[DFT-LDA] tetratantalum hafnium pentacarbide (HfTa₄C₅) (I4/m), (110) face, 10.0 Å thin film (remark: doubtful: it includes the strain energy of another functional's geometry): surface energy = 3.1 J/m^2
[DFT (PBEsol)] (112̄0) ordered MgSe₀.₅Te₀.₅ surface (P3m1), 8.8 Å thin film: surface energy = 0.4 J/m^2
[PET-OMat-S (machine-learned potential)] (100) TiCo₈ surface (I4/mmm), 11.2 Å thin film: surface energy = 2.6 J/m^2
[r2SCAN+D3(BJ)] (110) Sc₅Ag₄Zn surface (P4/mmm), 7.2 Å thin film (remark: doubtful: it includes the strain energy of another functional's geometry): surface energy = 1.6 J/m^2
[HISS] (110) TiTa₄Mo₅ surface (P4/mmm), 9.0 Å thin film (remark: doubtful: it includes the strain energy of another functional's geometry): surface energy = 2.9 J/m^2
[MACE-MPA-0 (machine-learned potential)] NiAl4 (I4/mmm), (110) surface, 5.9 Å film: surface energy = 1.1 J/m^2
[r2SCAN meta-GGA] CuAsTe3 (Cmc21), (010) surface, 9.3 Å film: surface energy = 0.1 J/m^2
[DFT (PBEsol)] V (Pm-3n), (001) surface, 8.9 Å film: surface energy = 2.9 J/m^2 [observed: V (bcc, Im-3m): mean surface energy 2.5 J/m²]
[HSE06 hybrid DFT] (101̄0) Mg₆Pt₂Ag surface (P3̄m1), 11.9 Å thin film (remark: doubtful: it includes the strain energy of another functional's geometry): surface energy = 1.1 J/m^2
[MS-B86bl] (110) Au₂Cu₈Ge surface (C2/m), 9.6 Å thin film (remark: doubtful: it includes the strain energy of another functional's geometry): surface energy = 1.3 J/m^2
[r2SCAN+rVV10+SOC] (010) Pb₃SnSe₂Te₂ surface (Cm), 11.0 Å thin film (remark: doubtful: it includes the strain energy of another functional's geometry): surface energy = 0.4 J/m^2
[HSE06 hybrid DFT] Fr2MgF4 (I4/mmm), (100) surface, 8.4 Å film: surface energy = 0.3 J/m^2
[DFT-LDA] Ti4GaAlN2 (P-6m2), (11-20) surface, 5.9 Å film (remark: doubtful: it includes the strain energy of another functional's geometry): surface energy = 2.6 J/m^2
[HSE06 hybrid DFT] (101̄0) Sc₂PdGa₃ surface (P6₃/mmc), 13.7 Å thin film (remark: doubtful: it includes the strain energy of another functional's geometry): surface energy = 1.2 J/m^2
[WC] (001) Ba₂CuO₄ surface (I4/mmm), 19.1 Å thin film (remark: doubtful): surface energy = 0.4 J/m^2
[r2SCAN meta-GGA] (010) PdZn₅ surface (Amm2), 8.4 Å thin film: surface energy = 1.0 J/m^2
[AM05] AgIn2Te3I (Cm), (010) surface, 6.7 Å film (remark: doubtful: it includes the strain energy of another functional's geometry): surface energy = 0.3 J/m^2
[DFT (PBEsol)] (110) La₃Ni₃Ge₂ surface (Cmcm), 7.8 Å thin film: surface energy = 1.1 J/m^2
[PET-MAD-S 1.6 (machine-learned potential)] (100) Zr₃SiN surface (Cmcm), 6.9 Å thin film: surface energy = 2.4 J/m^2
[HSE06 hybrid DFT] (110) YIrGe surface (Pnma), 3.6 Å thin film (remark: doubtful: it includes the strain energy of another functional's geometry): surface energy = 1.8 J/m^2
[MS-B86bl] L12 AgCu3 (Pm-3m), (111) surface, 4.3 Å film (remark: doubtful: it includes the strain energy of another functional's geometry): surface energy = 1.2 J/m^2
[SCAN] (111) Mg₂RuH₆ surface (Fm3̄m), 7.6 Å thin film (remark: doubtful: it includes the strain energy of another functional's geometry): surface energy = 0.5 J/m^2
[r2SCAN meta-GGA] (101̄1) corundum-type vanadium trioxide surface (R3̄c), 4.0 Å thin film: surface energy = 1.7 J/m^2
[SevenNet-l3i5 (machine-learned potential)] thallous carbonate (Tl₂CO₃) (C2/m), (001) face, 6.4 Å thin film: surface energy = 0.1 J/m^2
[r2SCAN+SOC] (100) NpRh₂Ge₂ surface (I4/mmm), 4.0 Å thin film (remark: doubtful: it includes the strain energy of another functional's geometry): surface energy = 1.5 J/m^2
[r2SCAN meta-GGA] (100) BeZnGe₂As₄ surface (I4̄), 13.8 Å thin film: surface energy = 1.1 J/m^2
[HSE06 hybrid DFT] (110) La₅PtZn₄ surface (P4/mmm), 10.4 Å thin film (remark: doubtful: it includes the strain energy of another functional's geometry): surface energy = 0.8 J/m^2
[DFT-LDA] (112̄0) Sc₄Ag₂ZnGa surface (R3̄m), 7.1 Å thin film (remark: doubtful: it includes the strain energy of another functional's geometry): surface energy = 1.4 J/m^2
[HSE06 hybrid DFT] (100) FeCo₅Ni₂ surface (I4/mmm), 6.9 Å thin film (remark: doubtful: it includes the strain energy of another functional's geometry): surface energy = 1.9 J/m^2
[DFT (PBEsol)] (100) CoNi₃Cu₂ surface (Pmn2₁), 3.7 Å thin film: surface energy = 2.4 J/m^2
[DFT-LDA] (101) Au₂In surface (I4/mcm), 9.1 Å thin film (remark: doubtful: it includes the strain energy of another functional's geometry): surface energy = 1.1 J/m^2
[HISS] (010) Sr₃Al₂Ge₂ surface (Immm), 7.2 Å thin film (remark: doubtful: it includes the strain energy of another functional's geometry): surface energy = 0.9 J/m^2